Relaxed structures from a DFT study of these cases:
- an O vacancy with added H near the interface of SiO2 on relaxed Si0.25Ge0.75(001)
- an O vacancy near the interface of SiO2 on relaxed Si0.25Ge0.75(001)

They can include metastable forms and reference structures, such as a clean host or a free molecule. Learned potentials proposed many of the starting structures, and made any amorphous part.

A periodic cell (Ge70H5O71Si66, net moment 1 μB), relaxed in r2SCAN:
212
Lattice="11.2212 0 0 0 11.2212 0 0.0683 0.5976 30.4881" pbc="T T T"
O 10.581 5.56 0.099
O 11.142 0.32 0.357
O 3.577 11.129 0.445
Ge 6.679 1.181 0.504
Ge 1.674 7.425 0.478
O 5.377 9.304 0.455
Si 4.8 4.82 0.715
Si 6.686 6.385 0.72
Si 0.973 1.487 0.826
Si 10.086 10.375 0.827
Si 9.641 4.495 0.891
Si 5.887 8.375 1.712
Si 2.767 0.378 1.826
Ge 5.676 2.941 1.932
Ge 2.91 5.818 1.867
Ge 8.347 0.192 2.031
Ge 0.104 8.646 1.957
Ge 11.053 3.04 2.115
Ge 8.316 5.755 2.32
Ge 4.179 1.608 3.33
Ge 1.461 4.412 3.331
Ge 4.303 7.268 3.28
Ge 7.05 9.824 3.319
Ge 1.585 10.026 3.314
Ge 9.866 7.276 3.417
Ge 9.711 1.599 3.521
Ge 7.019 4.197 3.588
Ge 0.041 0.139 4.745
Si 2.919 8.625 4.743
Ge 5.592 11.31 4.688
Si 2.833 3.012 4.754
Ge 0.034 5.79 4.775
Ge 5.574 5.75 4.788
Si 8.482 8.617 4.819
Si 8.44 2.945 4.99
Ge 1.44 1.6 6.13
Ge 1.477 7.228 6.122
Ge 7.068 7.173 6.139
Ge 6.998 1.492 6.19
Si 4.18 4.369 6.171
Si 9.864 4.386 6.2
Si 4.233 9.977 6.154
Si 9.859 9.984 6.168
Ge 2.849 0.162 7.542
Ge 5.638 8.597 7.535
Ge 0.033 2.989 7.565
Ge 5.59 2.964 7.552
Ge 2.824 5.777 7.561
Ge 8.465 5.771 7.574
Ge 0.032 8.601 7.557
Ge 8.466 11.349 7.578
Ge 4.205 1.582 9.011
Ge 9.844 1.582 8.987
Ge 7.052 4.342 8.978
Ge 1.443 4.364 9
Ge 4.228 7.202 8.972
Ge 9.839 7.2 9.003
Ge 1.456 9.98 8.996
Ge 7.056 9.954 8.994
Si 2.844 3 10.398
Si 8.472 2.979 10.373
Ge 11.227 5.745 10.401
Ge 5.611 5.758 10.373
Si 2.861 8.593 10.385
Si 8.436 8.589 10.388
Ge 0.027 11.385 10.409
Ge 5.639 11.376 10.399
Si 9.809 9.966 11.726
Ge 1.463 1.618 11.801
Ge 7.084 1.606 11.772
Si 9.827 4.334 11.768
Si 4.212 4.373 11.764
Ge 1.468 7.16 11.756
Ge 7.029 7.185 11.766
Si 4.238 9.966 11.757
Ge 5.651 3.05 13.146
Ge 8.43 5.726 13.131
Ge 11.191 8.553 13.068
Ge 11.243 3.021 13.219
Ge 2.841 5.723 13.217
Ge 5.584 8.573 13.19
Ge 2.909 11.393 13.154
Ge 8.485 11.375 13.159
Ge 1.396 9.954 14.413
Ge 9.84 7.105 14.526
Ge 4.334 1.623 14.586
Ge 9.837 1.602 14.618
Ge 7.075 9.95 14.553
Ge 1.443 4.361 14.736
Ge 7.008 4.446 14.654
Ge 4.162 7.182 14.667
Si 2.66 8.591 15.927
Si 8.505 8.557 15.874
Ge 0.082 11.357 15.932
Si 8.409 3.002 15.968
Ge 5.75 11.374 15.999
Si 2.878 2.891 16.061
Ge 11.224 5.846 16.132
Ge 5.626 5.895 16.148
Ge 3.763 10.372 17.028
Si 2.029 0.864 17.117
Si 10.296 9.527 17.074
Si 0.805 7.861 17.253
Si 7.216 1.545 17.352
Ge 9.911 4.184 17.444
Si 4.314 4.288 17.392
Si 7.179 7.339 17.387
H 11.004 3.111 17.684
H 8.028 6.359 18.11
O 8.43 0.898 18.284
O 6.569 8.407 18.501
H 3.975 10.011 18.494
Si 5.534 2.626 18.562
O 3.435 5.104 18.561
O 9.884 9.924 18.625
O 1.827 0.8 18.777
O 4.338 1.556 18.933
O 0.935 7.794 18.916
Si 9.007 11.062 19.366
O 1.001 5.301 19.576
Si 2.909 1.584 19.695
O 2.293 3.06 19.783
Si 2.449 4.64 19.761
Si 9.445 4.874 19.764
O 9.986 6.439 19.894
O 6.083 3.122 20.008
Si 0.36 6.734 19.991
Si 6.689 9.092 19.96
O 7.703 10.348 20.018
O 7.95 4.911 20.395
O 9.966 0.596 20.454
O 5.225 9.615 20.466
Si 6.609 4.263 21.002
O 7.19 7.987 21.046
O 5.515 5.439 21.084
O 3.156 1.032 21.178
O 2.952 5.079 21.225
O 3.891 7.502 21.297
O 0.732 7.173 21.498
Si 4.41 8.974 21.722
Si 4.164 5.979 21.758
Si 10.547 11.453 21.933
O 3.144 9.855 22.177
O 10.009 9.948 22.16
O 0.936 11.425 22.183
O 6.853 3.534 22.412
Si 2.549 11.356 22.367
Si 6.93 7.978 22.643
O 5.516 8.756 22.915
O 9.903 1.242 23.012
Si 0.511 6.923 23.078
O 6.891 6.463 23.189
O 11.028 5.499 23.38
O 4.197 5.848 23.366
O 8.115 8.688 23.44
Si 9.64 9.152 23.505
O 10.728 8.002 23.71
O 3.084 0.662 23.803
Si 6.57 3.058 23.926
O 1.915 7.035 23.856
O 5.184 2.248 24.062
O 7.714 1.997 24.344
Si 9.327 1.961 24.337
O 9.833 3.472 24.322
Si 3.189 6.33 24.54
Si 10.14 5.002 24.64
Si 7.18 5.921 24.692
O 6.586 4.413 24.835
O 9.693 10.1 24.774
Si 4.07 1.395 24.866
O 8.785 5.857 24.856
O 2.764 5.032 25.385
O 3.925 7.404 25.489
O 9.825 1.245 25.704
O 3.179 2.453 25.694
O 6.526 6.988 25.736
O 4.75 11.59 25.941
O 10.985 5.12 26.005
Si 10.241 10.934 26.001
O 0.633 10.804 26.121
Si 3.214 3.886 26.419
Si 5.197 7.604 26.47
O 5.241 9.174 26.883
O 4.661 4.209 27.058
Si 4.517 10.598 27.218
O 9.592 10.315 27.351
O 2.913 10.433 27.385
Si 1.434 11.035 27.515
Si 10.74 5.077 27.594
O 2.205 3.849 27.654
O 1.343 1.385 27.839
O 5.014 6.724 27.819
O 9.235 5.584 27.939
O 10.953 3.563 28.171
Si 5.243 5.165 28.218
O 6.806 4.761 28.33
O 0.585 6.107 28.263
Si 1.189 2.874 28.416
Si 10.3 9.76 28.695
O 0.641 10.228 28.677
O 5.046 11.191 28.651
O 10.337 8.16 28.869
Si 8.078 5.435 29.057
Si 0.181 7.087 29.495
H 7.434 2.326 29.747
O 4.524 4.949 29.651
O 7.543 6.836 29.727
O 9.492 10.398 29.934
O 1.574 2.853 29.976
O 8.674 4.479 30.244
Si 5.103 11.351 30.289
H 2.748 9.044 30.437

A periodic cell (Ge70H5O71Si66, net moment 1 μB), relaxed in r2SCAN:
212
Lattice="11.2212 0 0 0 11.2212 0 0.0683 0.5976 30.4881" pbc="T T T"
O 10.624 5.539 0.11
O 11.161 0.335 0.361
O 3.592 11.152 0.424
Ge 6.698 1.181 0.486
Ge 1.696 7.434 0.474
O 5.38 9.32 0.466
Si 4.811 4.835 0.705
Si 6.693 6.405 0.724
Si 0.988 1.513 0.81
Si 10.104 10.393 0.828
Si 9.639 4.499 0.872
Si 5.897 8.392 1.718
Si 2.788 0.397 1.807
Ge 5.697 2.949 1.915
Ge 2.927 5.828 1.87
Ge 8.362 0.205 2.034
Ge 0.127 8.657 1.952
Ge 11.053 3.049 2.11
Ge 8.334 5.77 2.312
Ge 4.204 1.618 3.317
Ge 1.475 4.417 3.32
Ge 4.319 7.275 3.283
Ge 7.074 9.832 3.32
Ge 1.609 10.04 3.301
Ge 9.89 7.284 3.409
Ge 9.73 1.605 3.521
Ge 7.041 4.205 3.574
Ge 0.069 0.146 4.747
Ge 5.616 0.1 4.689
Si 2.856 3.018 4.75
Si 2.94 8.636 4.745
Ge 0.059 5.798 4.775
Ge 5.599 5.761 4.79
Si 8.507 8.621 4.823
Si 8.459 2.955 4.992
Ge 1.472 1.604 6.128
Ge 1.506 7.231 6.118
Ge 7.1 7.173 6.142
Ge 7.027 1.496 6.19
Si 4.209 4.37 6.166
Si 9.893 4.39 6.194
Si 4.263 9.982 6.15
Si 9.891 9.986 6.165
Ge 5.669 8.601 7.544
Ge 2.884 0.165 7.552
Ge 0.065 2.993 7.571
Ge 5.62 2.97 7.565
Ge 2.857 5.781 7.57
Ge 8.5 5.77 7.588
Ge 0.065 8.602 7.568
Ge 8.499 11.35 7.586
Ge 4.245 1.578 9.018
Ge 9.881 1.582 8.988
Ge 7.093 4.337 8.987
Ge 1.478 4.363 9.004
Ge 4.266 7.2 8.974
Ge 9.88 7.195 9.01
Ge 1.497 9.976 8.999
Ge 7.092 9.953 9
Si 2.883 2.998 10.412
Si 8.511 2.969 10.397
Ge 0.05 5.746 10.428
Ge 5.657 5.761 10.39
Si 2.903 8.589 10.406
Si 8.475 8.583 10.403
Ge 0.068 11.383 10.419
Ge 5.681 11.374 10.424
Si 9.855 9.959 11.728
Ge 1.511 1.604 11.805
Ge 7.131 1.59 11.801
Si 9.865 4.331 11.784
Si 4.261 4.369 11.765
Ge 1.525 7.153 11.779
Ge 7.072 7.186 11.787
Si 4.287 9.954 11.776
Ge 11.233 8.55 13.088
Ge 0.074 3.01 13.228
Ge 5.694 3.05 13.165
Ge 2.922 5.726 13.245
Ge 8.461 5.719 13.165
Ge 5.634 8.571 13.237
Ge 8.531 11.34 13.197
Ge 2.956 11.382 13.18
Ge 1.453 9.934 14.437
Ge 9.893 7.098 14.535
Ge 4.394 1.604 14.6
Ge 9.896 1.577 14.619
Ge 7.143 9.909 14.625
Ge 1.521 4.341 14.719
Ge 7.035 4.436 14.688
Ge 4.249 7.165 14.729
Si 8.483 3.001 15.943
Si 8.557 8.482 15.962
Si 2.717 8.577 15.962
Ge 0.138 11.339 15.953
Ge 5.816 11.381 16.04
Si 2.949 2.886 16.066
Ge 0.078 5.817 16.087
Ge 5.725 5.898 16.263
Ge 3.817 10.376 17.046
Si 2.088 0.871 17.128
Si 10.346 9.515 17.105
Si 0.846 7.82 17.26
Si 7.255 1.613 17.371
Si 4.298 4.328 17.443
Ge 9.868 4.304 17.394
Si 7.35 7.243 17.615
H 10.851 3.259 17.959
O 8.444 0.934 18.308
H 7.311 4.621 18.318
O 3.25 5.141 18.466
O 6.626 8.462 18.512
H 4.02 10.025 18.515
Si 5.585 2.712 18.621
O 9.925 9.973 18.634
O 1.889 0.828 18.781
Si 8.475 5.55 18.943
O 0.938 7.639 18.899
O 4.397 1.602 18.966
Si 9.035 11.099 19.384
O 9.767 6.551 19.549
O 0.78 5.158 19.567
Si 2.961 1.62 19.712
Si 2.305 4.672 19.711
O 2.332 3.085 19.812
Si 0.109 6.614 19.873
Si 6.712 9.141 19.977
O 6.189 3.079 20.082
O 7.746 10.377 20.052
O 9.986 0.624 20.483
O 8.017 5.031 20.482
O 5.252 9.682 20.476
Si 6.671 4.316 20.999
O 5.457 5.394 21.006
O 7.173 8.005 21.049
O 2.838 5.225 21.125
O 3.168 1.051 21.194
O 3.939 7.544 21.249
O 0.446 7.054 21.402
Si 4.13 5.997 21.669
Si 4.423 9.011 21.709
Si 10.546 11.464 21.964
O 3.137 9.866 22.161
O 10.018 9.954 22.18
O 0.935 11.448 22.204
O 6.884 3.627 22.443
Si 2.548 11.366 22.366
Si 6.907 7.989 22.645
O 5.508 8.79 22.921
Si 0.41 6.839 22.991
O 9.891 1.237 23.057
O 6.843 6.471 23.181
O 4.16 5.825 23.28
O 10.956 5.422 23.375
O 8.099 8.688 23.439
Si 9.634 9.12 23.497
O 1.858 6.957 23.704
O 10.687 7.939 23.687
O 3.079 0.651 23.812
Si 6.543 3.088 23.914
O 5.149 2.28 24.031
O 7.66 1.997 24.335
Si 9.271 1.94 24.37
O 9.79 3.442 24.443
Si 3.138 6.31 24.437
Si 10.085 4.989 24.658
Si 7.129 5.924 24.681
O 9.704 10.034 24.791
Si 4.062 1.411 24.851
O 6.531 4.423 24.86
O 8.731 5.851 24.866
O 2.754 5.029 25.334
O 3.858 7.405 25.392
O 9.723 1.191 25.737
O 3.157 2.45 25.693
O 6.465 7 25.715
O 4.756 11.621 25.935
O 10.959 5.171 26.004
Si 10.202 10.899 26.01
O 0.598 10.825 26.133
Si 3.188 3.897 26.388
Si 5.111 7.608 26.401
O 5.16 9.174 26.833
O 4.626 4.202 27.062
Si 4.496 10.617 27.192
O 9.569 10.268 27.365
O 2.892 10.5 27.388
Si 1.402 11.068 27.517
O 2.162 3.877 27.614
Si 10.725 5.123 27.587
O 4.916 6.736 27.76
O 1.281 1.414 27.853
O 9.225 5.643 27.943
O 10.923 3.613 28.186
Si 5.204 5.197 28.188
O 6.779 4.829 28.308
O 0.584 6.143 28.254
Si 1.158 2.914 28.403
O 5.058 11.172 28.636
Si 10.293 9.761 28.712
O 0.631 10.238 28.682
O 10.328 8.169 28.939
Si 8.056 5.482 29.039
Si 0.194 7.093 29.508
O 4.518 4.99 29.643
H 7.468 2.334 29.742
O 7.532 6.881 29.727
O 9.491 10.425 29.945
O 1.568 2.893 29.963
O 8.65 4.52 30.229
Si 5.114 11.353 30.266
H 2.77 9.054 30.437

A periodic cell (Ge70H5O71Si66, charge +1), relaxed in r2SCAN:
212
Lattice="11.2212 0 0 0 11.2212 0 0.0683 0.5976 30.4881" pbc="T T T"
O 10.584 5.569 0.099
O 11.164 0.324 0.356
O 3.587 11.128 0.439
Ge 6.691 1.173 0.496
Ge 1.687 7.423 0.481
O 5.384 9.303 0.459
Si 4.807 4.823 0.71
Si 6.692 6.386 0.726
Si 0.99 1.498 0.82
Si 10.105 10.381 0.82
Si 9.644 4.498 0.883
Si 5.892 8.373 1.712
Si 2.778 0.376 1.818
Ge 5.683 2.933 1.917
Ge 2.917 5.811 1.869
Ge 8.358 0.184 2.026
Ge 0.114 8.643 1.953
Ge 11.054 3.039 2.109
Ge 8.321 5.748 2.322
Ge 4.192 1.598 3.324
Ge 1.468 4.4 3.328
Ge 4.311 7.257 3.282
Ge 7.063 9.814 3.317
Ge 1.596 10.019 3.309
Ge 9.877 7.267 3.413
Ge 9.72 1.59 3.515
Ge 7.025 4.183 3.579
Ge 0.047 0.124 4.738
Si 2.839 2.993 4.748
Si 2.925 8.612 4.739
Ge 5.6 11.294 4.683
Ge 5.578 5.729 4.782
Ge 0.04 5.775 4.771
Si 8.49 8.6 4.818
Si 8.443 2.929 4.984
Ge 1.448 1.577 6.125
Ge 7.076 7.146 6.133
Ge 1.485 7.209 6.116
Ge 7.007 1.471 6.184
Si 4.186 4.345 6.166
Si 9.87 4.366 6.195
Si 4.242 9.957 6.15
Si 9.868 9.965 6.164
Ge 5.594 2.936 7.545
Ge 5.643 8.565 7.525
Ge 2.853 11.355 7.539
Ge 0.035 2.961 7.556
Ge 8.468 5.742 7.575
Ge 2.828 5.751 7.552
Ge 0.04 8.576 7.552
Ge 8.472 11.325 7.571
Ge 4.212 1.55 9.004
Ge 9.851 1.551 8.983
Ge 1.445 4.333 8.988
Ge 7.058 4.302 8.976
Ge 4.233 7.169 8.964
Ge 9.846 7.174 8.997
Ge 1.463 9.947 8.998
Ge 7.065 9.917 8.979
Si 8.473 2.932 10.375
Si 2.839 2.962 10.385
Ge 5.614 5.72 10.364
Ge 11.224 5.705 10.391
Si 2.869 8.551 10.385
Si 8.447 8.564 10.384
Ge 0.028 11.347 10.407
Ge 5.641 11.325 10.38
Si 4.21 4.331 11.746
Ge 1.458 7.123 11.748
Ge 7.038 7.151 11.747
Si 9.815 9.934 11.74
Ge 7.096 1.525 11.763
Ge 1.465 1.578 11.792
Si 9.826 4.295 11.762
Si 4.246 9.925 11.755
Ge 5.623 2.951 13.094
Ge 8.438 5.705 13.118
Ge 11.194 8.517 13.077
Ge 2.904 11.343 13.143
Ge 11.234 2.971 13.208
Ge 2.819 5.659 13.2
Ge 5.618 8.544 13.181
Ge 8.49 11.316 13.203
Ge 1.399 9.921 14.425
Ge 9.863 7.051 14.537
Ge 4.338 1.542 14.581
Ge 9.849 1.566 14.645
Ge 7.03 4.323 14.56
Ge 4.126 7.19 14.61
Ge 7.084 9.877 14.619
Ge 1.432 4.293 14.728
Ge 5.39 5.572 15.901
Si 8.561 8.487 15.934
Si 2.67 8.569 15.94
Si 2.837 2.778 16.028
Si 8.406 2.979 15.972
Ge 0.092 11.314 15.964
Ge 5.757 11.33 16.033
Ge 0.035 5.804 16.127
H 6.335 6.515 17.099
Si 10.322 9.501 17.136
Ge 3.783 10.322 17.073
Si 2.035 0.792 17.167
Si 0.846 7.818 17.272
Si 7.204 1.539 17.367
Si 4.167 4.178 17.406
Ge 9.745 4.341 17.438
Si 7.491 7.427 17.762
H 10.642 3.332 18.173
O 8.434 0.924 18.298
O 3.228 5.074 18.453
H 3.994 9.937 18.534
Si 5.518 2.626 18.588
O 6.704 8.602 18.594
O 9.839 9.927 18.66
O 1.845 0.783 18.822
O 1.058 7.698 18.915
O 4.352 1.56 19.033
Si 8.72 5.809 19.082
Si 9.037 11.125 19.407
O 0.816 5.223 19.633
Si 2.316 4.646 19.739
O 9.916 6.726 19.717
Si 2.899 1.59 19.757
O 2.264 3.059 19.819
O 6.182 3.203 19.943
Si 0.296 6.726 19.968
Si 6.728 9.255 20.086
O 7.738 10.503 20.158
O 7.97 5.064 20.323
O 10.048 0.641 20.451
O 5.246 9.732 20.549
Si 6.646 4.363 20.954
O 5.489 5.481 21.009
O 2.906 5.187 21.128
O 7.214 8.082 21.101
O 3.131 1.054 21.241
O 3.922 7.57 21.257
O 0.629 7.162 21.477
Si 4.143 6.032 21.695
Si 4.411 9.023 21.764
Si 10.551 11.473 21.958
O 3.129 9.869 22.22
O 9.972 9.976 22.155
O 0.929 11.418 22.246
O 6.883 3.627 22.361
Si 2.538 11.367 22.429
Si 6.926 8.019 22.7
O 9.901 1.274 23.014
O 5.503 8.778 22.961
Si 0.481 6.931 23.07
O 6.892 6.484 23.176
O 4.171 5.866 23.299
O 11.018 5.507 23.391
O 8.103 8.724 23.505
Si 9.635 9.182 23.515
O 10.71 8.019 23.701
O 1.908 7.054 23.802
O 3.091 0.67 23.851
Si 6.565 3.101 23.865
O 5.175 2.288 23.995
O 7.693 2.024 24.278
Si 9.304 1.986 24.335
O 9.812 3.493 24.335
Si 3.18 6.346 24.496
Si 10.131 5.018 24.654
Si 7.176 5.938 24.686
O 6.574 4.434 24.803
O 9.729 10.145 24.763
Si 4.102 1.437 24.866
O 8.778 5.879 24.862
O 2.758 5.051 25.345
O 3.925 7.414 25.446
O 9.772 1.274 25.713
O 3.209 2.49 25.693
O 6.516 7.007 25.718
O 4.805 11.649 25.941
O 10.985 5.137 26.011
Si 10.241 10.976 26.005
O 0.634 10.88 26.112
Si 3.217 3.928 26.405
Si 5.185 7.63 26.442
O 5.236 9.204 26.834
O 4.662 4.269 27.036
Si 4.536 10.632 27.194
O 9.605 10.326 27.344
O 2.929 10.481 27.339
Si 1.451 11.075 27.502
O 2.21 3.887 27.642
Si 10.746 5.094 27.6
O 5.007 6.771 27.805
O 1.371 1.417 27.854
O 9.243 5.605 27.944
O 10.964 3.582 28.181
Si 5.243 5.213 28.206
O 6.805 4.801 28.317
O 0.597 6.121 28.266
Si 1.208 2.908 28.42
O 5.059 11.188 28.646
Si 10.324 9.775 28.684
O 0.665 10.245 28.653
O 10.357 8.177 28.87
Si 8.08 5.455 29.054
Si 0.19 7.096 29.498
O 4.526 4.985 29.639
H 7.453 2.325 29.746
O 7.551 6.853 29.735
O 9.516 10.413 29.924
O 1.592 2.884 29.982
O 8.671 4.49 30.238
Si 5.113 11.346 30.282
H 2.764 9.044 30.453

A periodic cell (Ge70H5O71Si66, net moment 1 μB), relaxed in r2SCAN:
212
Lattice="11.2212 0 0 0 11.2212 0 0.0683 0.5976 30.4881" pbc="T T T"
O 10.576 5.548 0.083
O 11.134 0.324 0.339
O 3.57 11.13 0.43
Ge 6.674 1.175 0.494
Ge 1.666 7.422 0.456
O 5.362 9.298 0.466
Si 4.792 4.806 0.701
Si 6.674 6.374 0.701
Si 0.968 1.489 0.811
Si 10.081 10.379 0.816
Si 9.632 4.488 0.876
Si 5.886 8.363 1.709
Si 2.761 0.379 1.811
Ge 2.905 5.817 1.847
Ge 5.675 2.937 1.924
Ge 0.103 8.649 1.939
Ge 8.345 0.194 2.023
Ge 11.048 3.04 2.101
Ge 8.31 5.755 2.3
Ge 4.176 1.607 3.318
Ge 1.459 4.414 3.314
Ge 4.299 7.261 3.268
Ge 7.051 9.823 3.307
Ge 1.585 10.026 3.299
Ge 9.864 7.277 3.398
Ge 9.711 1.601 3.51
Ge 7.019 4.199 3.576
Ge 0.044 0.142 4.731
Ge 5.593 0.091 4.674
Si 2.833 3.016 4.738
Si 2.921 8.627 4.728
Ge 0.035 5.795 4.757
Ge 5.574 5.752 4.776
Si 8.486 8.622 4.804
Si 8.443 2.95 4.978
Ge 1.443 1.607 6.114
Ge 1.477 7.232 6.106
Ge 7.069 7.183 6.121
Si 4.236 9.982 6.139
Ge 7 1.497 6.175
Si 4.18 4.372 6.157
Si 9.867 4.395 6.185
Si 9.863 9.989 6.153
Ge 2.856 0.172 7.525
Ge 0.038 2.999 7.549
Ge 5.595 2.972 7.537
Ge 2.828 5.785 7.545
Ge 0.037 8.609 7.542
Ge 5.643 8.606 7.52
Ge 8.468 5.787 7.554
Ge 8.472 11.357 7.562
Ge 4.211 1.592 8.996
Ge 9.85 1.593 8.969
Ge 1.446 4.374 8.987
Ge 7.057 4.36 8.955
Ge 4.232 7.211 8.954
Ge 9.842 7.213 8.988
Ge 1.463 9.99 8.977
Ge 7.062 9.965 8.98
Si 8.482 3.004 10.345
Si 2.851 3.012 10.383
Ge 5.616 5.77 10.356
Ge 11.231 5.76 10.386
Si 2.869 8.604 10.366
Si 8.445 8.606 10.378
Ge 0.037 11.397 10.389
Ge 5.65 11.391 10.383
Ge 7.094 1.642 11.74
Ge 1.472 7.178 11.739
Ge 7.037 7.196 11.749
Si 4.249 9.975 11.736
Si 9.821 9.99 11.714
Ge 1.472 1.628 11.783
Si 9.834 4.348 11.756
Si 4.213 4.391 11.75
Ge 5.659 3.071 13.124
Ge 8.435 5.74 13.119
Ge 11.201 8.571 13.056
Ge 2.919 11.401 13.132
Ge 8.505 11.43 13.127
Ge 0.037 3.036 13.202
Ge 2.84 5.742 13.205
Ge 5.597 8.588 13.171
Ge 1.411 9.97 14.404
Ge 9.85 7.118 14.51
Ge 7.1 9.991 14.493
Ge 4.35 1.631 14.554
Ge 9.862 1.631 14.62
Ge 7.012 4.458 14.643
Ge 4.172 7.199 14.649
Ge 1.45 4.37 14.731
Si 8.533 8.617 15.82
Si 2.673 8.603 15.916
Ge 0.114 11.38 15.932
Si 2.908 2.899 16.035
Si 8.418 3.027 15.966
Ge 5.771 11.383 15.956
Ge 11.215 5.847 16.13
Ge 5.637 5.914 16.141
Ge 3.799 10.38 17.006
Si 2.076 0.876 17.113
Si 10.322 9.544 17.06
Si 0.82 7.857 17.242
Si 7.213 1.55 17.32
Si 7.214 7.4 17.286
Si 4.293 4.319 17.385
Ge 9.8 4.299 17.484
H 10.807 3.262 18.019
O 8.408 0.903 18.282
Si 5.578 2.688 18.543
O 3.303 5.107 18.484
O 6.641 8.42 18.474
H 4.033 10.037 18.474
O 9.897 9.945 18.604
O 1.904 0.8 18.774
H 7.614 6.152 18.813
O 0.97 7.746 18.9
O 4.398 1.659 19.046
Si 8.824 5.474 19.387
Si 9.018 11.075 19.355
O 0.889 5.26 19.642
Si 2.93 1.619 19.724
Si 2.375 4.647 19.735
O 2.242 3.064 19.795
O 9.908 6.621 19.805
O 6.364 3.209 19.865
Si 6.731 9.087 19.945
Si 0.298 6.734 19.97
O 7.741 10.342 20.034
O 9.986 0.593 20.448
O 5.265 9.608 20.439
O 8.248 4.767 20.75
Si 6.74 4.224 21.048
O 5.61 5.387 21.044
O 7.218 7.965 21.029
O 3 5.099 21.145
O 3.147 1.05 21.206
O 3.989 7.477 21.269
O 0.657 7.174 21.478
Si 4.244 5.941 21.7
Si 4.455 8.964 21.697
Si 10.553 11.432 21.929
O 3.172 9.833 22.13
O 10.011 9.928 22.154
O 0.942 11.383 22.181
O 6.749 3.403 22.417
Si 2.556 11.323 22.361
Si 6.957 7.958 22.632
O 5.56 8.77 22.897
O 9.909 1.222 23.009
Si 0.511 6.904 23.062
O 6.882 6.443 23.18
O 4.233 5.781 23.309
O 11.012 5.492 23.369
O 8.158 8.628 23.436
Si 9.669 9.133 23.508
O 10.784 8.011 23.738
O 3.083 0.595 23.813
O 1.946 6.964 23.783
Si 6.551 3 23.958
O 5.169 2.2 24.132
Si 9.328 1.941 24.333
O 9.814 3.458 24.301
O 7.714 1.957 24.365
Si 3.217 6.263 24.477
Si 10.13 4.984 24.627
Si 7.176 5.896 24.682
O 6.592 4.384 24.823
O 8.779 5.844 24.848
O 9.689 10.097 24.767
Si 4.045 1.331 24.893
O 2.803 4.966 25.331
O 3.934 7.351 25.428
O 9.847 1.239 25.701
O 3.134 2.38 25.712
O 6.522 6.955 25.733
O 10.977 5.093 25.992
Si 10.242 10.922 25.999
O 4.729 11.527 25.957
O 0.632 10.779 26.131
Si 3.202 3.832 26.401
Si 5.175 7.552 26.448
O 5.202 9.114 26.893
O 4.649 4.126 27.059
Si 4.499 10.545 27.237
O 9.579 10.309 27.345
O 2.895 10.402 27.422
Si 1.421 11.018 27.532
O 2.172 3.845 27.62
Si 10.725 5.065 27.581
O 1.327 1.37 27.847
O 4.967 6.657 27.781
O 9.218 5.571 27.92
O 10.935 3.554 28.171
Si 5.224 5.109 28.203
O 0.566 6.105 28.242
O 6.795 4.734 28.314
Si 1.173 2.868 28.405
Si 10.277 9.752 28.694
O 0.618 10.218 28.689
O 5.051 11.151 28.654
O 10.312 8.152 28.865
Si 8.062 5.42 29.039
Si 0.166 7.081 29.479
O 4.516 4.91 29.644
H 7.424 2.317 29.733
O 7.522 6.822 29.702
O 9.471 10.396 29.931
O 1.571 2.859 29.963
O 8.662 4.473 30.231
Si 5.099 11.339 30.288
H 2.74 9.038 30.411
